Computed values

| formula | space group | case | functional | formation energy [eV per atom] | experiment |
|---|---|---|---|---|---|
| orthorhombic Th₃Ru | Cmcm, No. 63 | - | r2SCAN | -0.3 | - |
| pyroxene SrCoGe₂O₆ | - | - | HSE06 | -2.0 | - |
| trigonal SrCa₂O₃ | P-3m1, No. 164 | - | HSE06 | -2.9 | - |
| Ca2(O2)F2 | Cmce | - | r2SCAN | -3.1 | - |
| rhombohedral Pb₄Ti₃TeO₁₃ | R3m, No. 160 | - | r2SCAN | -2.2 | - |
| orthorhombic La₂TaN₃ | Immm, No. 71 | - | r2SCAN | -1.5 | - |
| La2Pd3Ag4 | Cmcm | no spin | r2SCAN | -0.5 | - |
| pyrochlore Y₂Mn₂O₇ | - | - | r²SCAN+U+rVV10 | -2.9 | - |
| K6MgO4 | P63mc | - | HSE06 | -1.3 | - |
| rhombohedral Al₄C₃ | R-3m, No. 166 | - | r2SCAN | -0.2 | formation enthalpy -50 kcal/mol |
| orthorhombic Cs₂CaTe₂ | Ibam, No. 72 | - | r2SCAN | -1.5 | - |
| tetragonal Rb₄AuS | P4/nmm, No. 129 | - | r²SCAN+rVV10 | -0.5 | - |
| V4Ru5Zn | R-3m | - | r2SCAN | -0.4 | - |
| orthorhombic Pd₂B | Pnnm, No. 58 | - | r2SCAN | -0.3 | - |
| In4SbTe3 | I4/mmm | - | r²SCAN+rVV10 | -0.3 | - |
| monoclinic Hf₈GeTe₇Se₃₂ | C2/m, No. 12 | - | LDA | -0.6 | - |